reconstructed amorphous HfO2 with F, recoil ejection of F from the surface, single recoil event of 10.02 eV, F knocked outward at 0° to the surface normal, starting 1.66 Å below the highest atom, 2 F-Hf bonds to the substrate, 1.19 nm² supercell at 0 K by r²SCAN molecular dynamics (remark: a learned potential made the glass) => outward z-displacement of F at time 5.45 fs 0.54 Å, outward z-displacement of F at time 11.47 fs 1.07 Å, outward z-displacement of F at time 17.28 fs 1.51 Å, outward z-displacement of F at time 25.46 fs 2.04 Å, outward z-displacement of F at time 34.97 fs 2.57 Å, outward z-displacement of F at time 43.86 fs 3.02 Å
hydroxylated α-cristobalite SiO2(101) (single silanols, 4.9 OH/nm²), reaction Ge-O-H* + GaMe3 → Ge-O-GaMe2* + CH4 (next cycle's ligand exchange; following O-H* + GeCl4 → O-GeCl3* + HCl and then O-GeCl3* + H2O → O-GeCl2(OH)* + HCl and then O-GeCl2(OH)* + H2O → O-GeCl(OH)2* + HCl and then O-GeCl(OH)2* + H2O → O-Ge(OH)3* + HCl; the grafted Ge is bonded to one O of the surface), in-plane supercell area of 1.63 nm² by r²SCAN+rVV10 (remark: not checked against measurements) => adsorption energy E_ads of the reactant (negative = exothermic) -0.87 eV, ΔE from infinitely separated reactants to infinitely separated products -1.34 eV, final-state energy with the by-product desorbed, referenced to the isolated reactants (best site found) -1.78 eV, energy of reaction with all products still adsorbed, relative to the isolated reactants -1.63 eV, E_des of the gas-phase product 0.28 eV
a single Ni adatom at an A step (with a square microfacet) of Ag(111) by r²SCAN+rVV10 (remark: this method missed its lab check on barriers; functionals disagree on its spin) => hop barrier on the terrace at the top of the step 0.078 eV, step-edge diffusion barrier (hopping along the step's foot) 0.417 eV, activation energy for hopping down over the step edge, starting at the upper edge 0.476 eV, Schwoebel barrier for hopping over the step edge (descent saddle less terrace saddle) 0.411 eV, step-descent barrier by exchange, from the upper step edge 0.205 eV, ES barrier for descent by exchange, E_saddle(step) − E_saddle(terrace) 0.140 eV
amorphous form of In2O3, O atom (of those within 4 Å) whose 1s level changes most at an O vacancy holding two H (charge 0) by HSE06 ΔSCF on r²SCAN geometries (remark: not checked against measurements; a learned potential made the glass; some sites aren't minima in HSE06; some sites include a lasting rearrangement of the glass) => ΔEB(O 1s) relative to the O average in the defect-free film (mean of 7 sites) -0.04 eV, O 1s BE shift vs. the defect-free film's O mean (lowest of 7 sites) -0.35 eV, O 1s BE shift vs. the defect-free film's O mean (highest of 7 sites) 0.25 eV, intersite spread in the chemical shift of the O 1s photoelectron binding energy (1σ, 7 sites) 0.23 eV, mean O 1s binding energy of the 3 sites bound to 3 In minus that of all O atoms in the defect-free film -0.25 eV, mean O 1s binding energy of the 4 sites bound to 4 In minus that of all O atoms in the defect-free film 0.11 eV
gas-phase ion-pair formation e⁻ + SbMe2(OiPr) → SbMe2⁻ + OiPr⁺ (rearranged) + e⁻ by PBE0-D3(BJ)//ωB97X-D3(BJ) (remark: not checked against measurements) => thermochemical threshold at 0 K 7.75 eV
•N≡Al3 dangling bond with an added F, near the interface of Al2O3 on Al0.25Ga0.75N(0001), 1.3 Å from the Al2O3/N-face Al0.25Ga0.75N(000-1) interface (interface 2), on the Al0.25Ga0.75N side by HSE (remark: one site in one model; the passivant doesn't stay bonded at the defect; the defect moves or rebonds away from this site) => net spin moment, q = -1 1 μB, nearest-neighbor distance of the F atom, to Al, charge state -1 1.978 Å, net atomic charge on the F atom from IAO population analysis, charge state -1 -0.50 e, Hirshfeld spin moment of the N atom carrying the most spin, charge state -1 0.70 μB
reaction SiH4* → SiH3* + H* on Ni-terminated δ-Ni2Si(100) (axes b < a < c) precovered with 2.9 CH2CHCH2 per nm², in-plane cell area 1.05 nm² by r²SCAN+rVV10//rev-vdW-DF2 (remark: the same calculation in rev-vdW-DF2 missed its lab check on clean surfaces' barriers; the layer rearranges into a higher form than its reference, and a lower one may exist; no saddle was found on the path) => activation energy along the proposed path, from the adsorbed reactant 0.03 eV, energy of the highest point on the proposed reaction path with respect to the isolated adsorbed products 0.20 eV, E_max of the proposed path vs. gas-phase reactant -1.49 eV, change in energy of the proposed path's highest point on going from the clean to the covered surface, both measured from the gas 0.37 eV
amorphous multicomponent oxide with In, Ga and Zn cations in a mole ratio of 1:1:2, hydroxyl's O at interstitial H (charge +1) by LAK with a full core hole on r²SCAN geometries (remark: such values missed their lab check; a learned potential made the glass; some sites include a lasting rearrangement of the glass) => O K-edge XANES centroid energy (max. of 34 sites, range 528–548 eV, broadening 1 eV, calibrated to the expt. ZnO peak) 539.96 eV, O K-edge NEXAFS centroid variability between sites (1 SD, n = 34) 0.26 eV, centre of gravity of the oxygen K-edge absorption spectrum in the range 528–548 eV (broadened by 1 eV, calibrated to the experimental ZnO peak), mean for the 4 sites with 1 Ga and 1 Zn nearest neighbours 539.27 eV, centre of gravity of the oxygen K-edge absorption spectrum in the range 528–548 eV (broadened by 1 eV, calibrated to the experimental ZnO peak), mean for the 7 sites with 2 In and 1 Zn nearest neighbours 539.12 eV, centre of gravity of the oxygen K-edge absorption spectrum in the range 528–548 eV (broadened by 1 eV, calibrated to the experimental ZnO peak), mean for the 3 sites with 1 In and 1 Ga nearest neighbours 539.47 eV, center of gravity of the O K-edge absorption from 528 to 548 eV (mean of the 3 sites coordinated to 1 In, 1 Ga and 1 Zn, with 1 eV broadening, energy scale calibrated to the measured ZnO peak) 539.65 eV
amorphous GaZnO_x (Ga/Zn = 2/1), O atom (bonded to 1 Ga and 2 Zn at 1.83 to 1.98 Å), quenched sample no. 6, free of defects by LAK on r²SCAN geometries (remark: such values missed their lab check; a learned potential made the glass) => C_Q(¹⁷O) 4.91 MHz
amorphous InZnO_x (In/Zn = 2/1), O atom (of a hydroxyl; neighbours Zn at 2.12 Å (which has 4 O), In at 2.13 Å (5 O), In at 2.25 Å (6 O); H at 1.023 Å; 1.02 Å from the defect) at interstitial H (charge +1; as a hydroxyl; nearest metals In at 2.6 Å, In at 2.7 Å, In at 2.7 Å, Zn at 2.8 Å and In at 2.9 Å), broadened by 1 eV, energy scale aligned to the experimental peak of ZnO by LAK with a full core hole on r²SCAN geometries (remark: not checked against measurements; a learned potential made the glass; includes a lasting rearrangement of the glass) => maximum cross-section σ_max of the 1st of 2 O K-edge absorption peaks 0.95 Mb, peak absorption cross section at the oxygen K edge (2nd peak out of 2) 1.17 Mb
interstitial O in the SiO2/Si(111) interface region, depth 0.6 Å in Si (interface 1), bonded to 2 Si in charge state 0 and to 2 Si in charge state -2 by HSE (remark: one site in one model) => net spin moment, q = 0 0.00 μB, nearest-neighbor distance of the O atom, to Si, charge state 0 1.622 Å, net atomic charge on the O atom from IAO population analysis, charge state 0 -0.89 e
HfZrO4 [Pc], Y on Hf's site next to interstitial H, polar orthorhombic phase, Hf and Zr in alternate (001) planes, charge -2, atom: O with 2 Zr at 2.08 to 2.32 Å, 1 Hf at 2.18 Å, 1 Y at 2.23 Å and 2 O at 2.42 to 2.44 Å, 2.2 Å from the defect by HSE06 ΔSCF on r²SCAN geometries (remark: such values missed their lab check) => O 1s core-level shift relative to the same site in the perfect crystal -0.43 eV, ΔEB(O 1s) relative to the perfect-crystal O site average -0.67 eV
MoN (molybdenum nitride) [Pnma, #62], V_Mo–F complex by r²SCAN (remark: not checked against measurements) => log10 of the vacancy concentration per host atom required to trap 50% of the F at 100 °C -27.9, log10 of the vacancy concentration per host atom required to trap 50% of the F at 400 °C -15.7, log10 of the vacancy concentration per host atom required to trap 50% of the F at 800 °C -10.1
monoclinic ZrO2 [P2_1/c, #14], defect pair of an O vacancy and Y incorporated on the Zr sublattice, energetically preferred configuration in each charge state by DD-r²SCAN (remark: not checked against measurements) => P_min (q = +1, EF at VBM), lowest principal value of the elastic dipole tensor Pij (P > 0 for expansion) 3.7 eV, median eigenvalue of Pij for q = +1 and EF = Ev (positive = lattice expansion) 6.8 eV, largest eigenvalue of the defect force-dipole tensor at charge +1, with the Fermi level at the valence band edge (positive when the defect expands the lattice) 7.7 eV
amorphous multicomponent oxide with In, Ga and Zn cations in a mole ratio of 3:1:1, O atom (bonded to 4 In; 3.26 Å from the defect) at interstitial H (charge +1; as a hydroxyl; nearest metals In at 2.6 Å, Ga at 2.7 Å, In at 2.7 Å, In at 2.9 Å and In at 3.0 Å) by HSE06 on r²SCAN geometries (remark: such values missed their lab check; a learned potential made the glass) => C_Q(¹⁷O) 2.59 MHz
N-covered Nb(110) at a coverage of 9.8 N atoms/nm², starting from the clean surface, reaction 1/2 N2(g) → N(surface), surface area of 0.92 nm² per cell by r²SCAN+rVV10 (remark: this method missed its lab check; a rebuilt layer, which a real surface needn't reach) => average reaction energy from zero to this coverage -2.91 eV, mean energy of reaction for raising the coverage from 6.5 per nm² to this value -2.82 eV
4H-SiC [P63mc], B on C's site next to a vacancy of C, on the quasi-cubic site of C and the quasi-cubic site of C, net spin 0 μB at charge +1 and 1 μB at charge 0 by HISS => generalized coordinate change ΔQ, charge states +1/0 1.84 amu^½ Å, max. atomic displacement, +1/0 0.18 Å
polar orthorhombic (Pca21) HfO2 with Lu on 6.25% of the cation sites and compensating vacancies on 1.56% of the O sites, (111) film at -2% biaxial strain, one quasi-random Hf30Lu2O63 cell, single domain, axis 1 the long one and 3 along the polarization as counted from fluorite by r²SCAN (remark: not checked against measurements) => substrate-clamped piezoelectric constant d33,f in the out-of-plane direction -2.74 pm/V
pristine (101) facet of anatase TiO2, Cl atom (bonded to Ta, and to Ti of the surface; one of 2 alike) of intact adsorbed TaCl5, coverage = 0.86/nm2 by HSE06 ΔSCF on r²SCAN+rVV10 geometries (remark: not checked against measurements) => Cl 2p3/2 core-electron binding-energy shift relative to molecular TaCl5 in the gas phase, Cl bound to Ta, mean over 5 atoms -1.95 eV
the reactant complex of the gas-phase ligand exchange AlH(CH3)Cl + BH3 → AlH2Cl + BH2CH3, singlet by PBE0-D3(BJ)//ωB97X-D3(BJ) (remark: not checked against measurements) => enthalpy at 298 K with respect to the infinitely separated reactants -178.2 kJ mol⁻¹
S-decorated O vacancy near the interface of amorphous SiO2 on amorphous InGaZnO4, 3.3 Å into the a-InGaZnO4 from interface 1 by TASK (remark: one site in one model; a metastable level in HSE06; the glass itself may hold the carrier; the same calculation in HSE06 missed its lab check) => ε(+2/+1) − E_VBM, a-InGaZnO4 1.52 eV, ε(+1/0) − E_VBM, a-InGaZnO4 0.35 eV
wurtzite GaN, Ir incorporated on the Ga sublattice, charge -1, spin 3/2, about C3v symmetry, nucleus: Ir with 4 N at 2.11 to 2.14 Å, part of the defect and with the most spin by PBEsol on HSE06 geometries (remark: transition-metal guests' couplings missed their lab check; the orbital term is left out, and may be large; the isotropic part lacks core polarization) => anisotropic ¹⁹³Ir hyperfine constant b (A∥ = a + 2b) 1.19 MHz
Co diffusion along the (20-21)[1-210] symmetric tilt grain boundary in hcp Ru by r²SCAN (remark: this method missed its lab check) => Ea along [1-210], with any defect formation energy included 3.14 eV, Ea along [10-1-4], with any defect formation energy included 4.31 eV, minimum activation energy over directions, referenced to bulk diffusion -1.66 eV, activation energy in the easiest direction minus the bulk value, plus the segregation energy -1.99 eV
amorphous InGaZnO4, reaction Zn-O + H2S → Zn-SH + H-O of one molecule with one Zn-O bond, mean over 3 typical bonds by rev-vdW-DF2 on r²SCAN+rVV10 geometries (remark: the same calculation in r2SCAN+rVV10 missed its lab check on reaction energies; a learned potential made the glass; the search is unsure in glasses with a metal; many such bonds gave no path; at some sites it includes a lasting rearrangement of the glass) => energy of reaction from the separated gas molecule and glass, negative when energetically favored 1.83 eV
cubic ZnS, sulfur divacancy, charge 0, atom: Zn with 3 S at 2.26 to 2.27 Å, 2.7 Å from the defect by r²SCAN ΔSCF (remark: such values missed their lab check, which had only other elements) => ΔBE(Zn 2p) vs. defect-free bulk 0.54 eV, initial-state contribution to the Zn 2p core-level shift relative to the perfect crystal 0.59 eV, ΔEB(Zn 2p) due to final-state effects (vs. the pristine host) -0.05 eV
SiHCl3 adsorbed on Co/Si-terminated CoSi(100) precovered with 1.3 iPr-amd per nm², 1.56 nm² cell, iPr-amd: N,N'-diisopropylacetamidinate by rev-vdW-DF2 (remark: this method missed its lab check on clean surfaces; a pose with a barely broken bond is lower; an adsorbed state may be short-lived; it may split as it lands; the clean surface's cell may differ in width; it binds differently on the clean surface) => weakening of adsorption relative to the clean surface (positive if weaker) 0.73 eV
IrO2 (iridium oxide) [P4_2/mnm, #136], diffusion of interstitial B, fastest direction: [001], at 1 bar B2H6 and 1 bar H2, dilute limit, compound formation neglected by RPBE + harmonic transition-state theory on rescaled r²SCAN geometries and vibrations (remark: not checked against measurements; beyond the dilute limit, so only a formal value) => log₁₀ of the permeability Φ (atoms m⁻¹ s⁻¹) at 100 °C 11.0, log₁₀ of the permeability Φ (atoms m⁻¹ s⁻¹) at 400 °C 18.4, log₁₀ of the permeability Φ (atoms m⁻¹ s⁻¹) at 800 °C 21.9
amorphous CaMgSi2O6 network, reaction Mg-O + HF → Mg-F + H-O of one molecule with one Mg-O bond, one typical site: 1.97 Å bond, attacked Mg with 4 O neighbors, leaving O with 1 Si and 2 Mg neighbors, angles to the bond 112° and 125° by r²SCAN+rVV10 (remark: this method missed its lab check on reaction energies; a learned potential made the glass; other bonds change too; the search is unsure in glasses with a metal; the molecule falls apart with no barrier; the attacked bond doesn't fully break) => energy of reaction from the separated gas molecule and glass, negative when energetically favored -0.41 eV
aqueous Sn-O scission with HF as the etching species (Sn(OH)2F-OSn(OH)3 cluster for SnO2), 3 added explicit waters, c(etchant) = 1 mol/L, via initial addition of the new group to the metal by ωB97M-V/SMD//B3LYP-D4 (remark: this method missed its lab check; includes the metal's uptake of water; the metal may hold too few waters; forms with a further bridge, which can be much lower, were left out) => electronic energy of the second transition state (Sn–O bond breaking with hydrogen transfer) with respect to the isolated reactants -158.8 kJ mol⁻¹
the reaction Ru(cyclo[C(CH2CH2)CHCHCHCH])(EtCp)* → Ru(EtCp)* + cyclo[C(CH2CH2)CHCHCHCH]* on Al/Ru-terminated RuAl(110) by rev-vdW-DF2 (remark: this method puts whole depositions too far uphill; an adsorbate's ring lies on the surface, and has nearly left its metal) => ΔE_rxn (species adsorbed separately) -0.63 eV
pseudomorphic silicon on Si0.75Ge0.25(001), Si atom (bonded to 1 H at 1.70 Å and 4 Si at 2.35 to 2.54 Å; bonded to the added H; 0.9 Å into the Si from the interface) at interstitial H (charge -1; 1.9 Å into the Si from the interface) in a stack by HSE06 ΔSCF (remark: atoms' shifts narrowly missed their lab check; one small model of the interface; the frozen core made Si's shifts 12% too large in test molecules; includes this model's interface dipole) => Si 2p core-level shift (CLS) from the mean binding energy inside the Si0.75Ge0.25 in the absence of the defect -0.43 eV
transition state of the gas-phase ligand exchange Rh(MeCp)(chd) + Al(CH3)3 → Rh(CH3)(chd) + Al(MeCp)(CH3)2, singlet path, step 1 of 2; chd: 1,3-cyclohexadiene by ωB97X-D3(BJ) => Al–C separation for the bond created by the reaction 2.32 Å, aluminum-carbon bond order from Mayer analysis for the bond that the reaction forms 0.44